DFT results

Within PBEsol, a two-dimensional (2D) nanosheet of Zr3S2Se4 is found to have an ionization energy of 5.67 eV. A Ni-on-Pt substitution (NiPt) in Pt4LaCa in F-43m, #216 (1 out of 16) was studied in r2SCAN+rVV10, where its density of states within about 0.4 eV of the Fermi level equals 0.570 states/eV per atom. Within r2SCAN+rVV10, the GaNi2Zr2Sb (110) surface in I-42d, #122 (10.5 Å slab) is found to have a surface energy of 2.19 J/m². Within PBEsol, HfZr5Si3 in Amm2 is found to have a density of states within about 0.4 eV of the Fermi level of 0.750 states/eV per atom, a shear modulus (Hill average) of 76.10 GPa, a Young's modulus (Hill average) of 192.4 GPa, a highest zone-centre vibration of the computed cell of 410.1 cm⁻¹, an energy of mixing from Hf2Si and Zr2Si in the P-62m structure of -12.20 meV/atom and a Poisson's ratio (Hill average) of 0.264. the CuZr2Hf (110) surface in P4/mmm, #123 (8.9 Å slab) was studied in mBEEF, where its density of states within about 0.2 eV of the Fermi level equals 1.222 states/eV per atom. Within r2SCAN, Ni2PtCo2 in C2/m, #12 (remark: doubtful: it includes the strain energy of another functional's geometry) is found to have a formation energy of -0.06 eV per atom. An In-on-Ga substitution (InGa) in GaZnAu2Sr in I-4m2, #119 (1 out of 5) was studied in PET-OMat-S (machine-learned potential), where its substitution energy equals 0.10 eV. Sn4MnTe5 in I4, #79 was studied in HSE06, where its largest spin moment on one atom equals 4.515 μB. the CsAsH (010) surface in C2/m, #12 (5.6 Å slab) was studied in r2SCAN, where its surface energy equals 0.29 J/m². NdB3O6 in C2/c was studied in HSE06, where its calculated widest gap near the Fermi level equals 5.617 eV, its calculated gap between filled and empty levels equals 5.617 eV and its largest spin moment on one atom equals 2.822 μB. Within LDA, the (010) surface of Y5HfP6 in C2/m (11.7 Å film) is found to have a density of states within about 0.2 eV of the Fermi level of 0.238 states/eV per atom. Within HSE06, the MnSrTeO6 (11-20) surface in P312, #149 (10.2 Å slab) is found to have a surface energy of 1.23 J/m². the Al2Pd5 (001) surface in C2/c, #15 (3.6 Å slab) was studied in r2SCAN, where its work function equals 4.38 eV. AgRaLiAs2 in I-4m2, #119 was studied in PBEsol, where its lowest optical phonon at the zone centre (negative if imaginary) equals 39.72 cm⁻¹. MoTa3C4 in Pm-3m, #221 was studied in RPA@r2SCAN, where its energy of mixing from TaC and MoC in the Fm-3m structure equals -1.266 meV/atom. HoTlSe2 in R-3m was studied in SevenNet-0 (machine-learned potential), where its formation energy equals -1.40 eV per atom.